trigonal CaMg₅As₄ (space group #164), biaxial ε_∥ = +1%, (0001) plane / DFT (PBEsol) / average electron effective mass: 0.36 m_0
monoclinic TiTa₂WS₈ (space group #10) / r2SCAN+D3(BJ)-ATM / mean atomic volume: 19.1 Å^3/atom
B1 thallium monochloride / GW (G₀W₀@r2SCAN) / calculated band gap E_g: 3.74 eV; vs lab value: TlCl (cubic, Pm-3m): band gap = 3.2 eV
hexagonal Y₃PdIn₅ (space group #189), uniaxial [11̄00] strain of +0.75% / r2SCAN meta-GGA / electronic DOS in a window of about ±0.2 eV centered on the Fermi energy: 0.292 states/eV per atom / strain energy E_s: 0.415 meV per atom / σ_uniaxial (tensile > 0): 0.740 GPa
Hf2Si (space group Pnma) / DFT (PBEsol) / electronic DOS in a window of about ±0.4 eV centered on the Fermi energy: 0.851 states/eV per atom / Voigt–Reuss–Hill shear modulus: 62.19 GPa / Hill-averaged Young's modulus: 162.6 GPa / total energy with respect to the I4/mcm structure: 155.2 meV per atom / Poisson's ratio (Hill): 0.307 / speed of sound (longitudinal, polycrystalline): 4.408 km s⁻¹
orthorhombic Tl₃GaAlSb₅ (space group #44), biaxial ε_∥ = -1.6%, (010) plane / r2SCAN meta-GGA / electronic DOS in a window of about ±0.2 eV centered on the Fermi energy: 0.037 states/eV per atom / strain energy E_s: 4.510 meV per atom / average in-plane stress (tensile positive): -1.342 GPa
BaZrO3 (space group I4/mcm) / GW (G₀W₀@r2SCAN) / calculated band gap E_g: 4.95 eV; vs lab value: BaZrO3 (cubic perovskite, Pm-3m): band gap = 5.3 eV
B20 manganese silicide / r2SCAN meta-GGA / electronic DOS in a window of about ±0.2 eV centered on the Fermi energy: 0.393 states/eV per atom / spin polarization near the Fermi level: -1.62 % / maximum spin magnetic moment on a single atom: 2.177 μ_B; vs lab value: ordered moment = 0.4 μB (B20, for Mn, approximate, low-temperature helical phase)
tetragonal Ag₄AuSnSb₂ (space group #115) / rMS-RPBEl / formation energy: 0.02 eV/atom
monoclinic FePd₂Ni₆ (space group #12) / PET-OMat-S (machine-learned potential) / formation energy: -0.02 eV/atom
tetragonal NbNi₄ (space group #87) / r2SCAN+rVV10 / mean atomic volume: 11.6 Å^3/atom
delta-oxovanadium(V) phosphate, uniaxial [001] strain of +2% / DFT (PBEsol) / wavenumber of the lowest-lying optical phonon at the Brillouin zone centre (negative if imaginary): 36.77 cm^-1 / average high-frequency dielectric constant: 4.120 / static refractive index n(0) averaged over directions: 2.030 / birefringence (n_e − n_o): 0.199